r2SCAN meta-GGA run on CrMnFeSi (F-43m) finished: net spin moment = 0.2 μB/atom
r²SCAN+rVV10 run on Br3 H6 N2 Sc1 (P1̄) finished: n-type DOS effective mass = 5.1 mₑ, effective density of states in the conduction band at 300 K = 2.9e+20 cm^-3, energy offset of the second conduction band from the first = 0.00 eV, mh = 5.3 mₑ, m*_DOS,h = 8.8 mₑ, NV (300 K) = 6.5e+20 cm^-3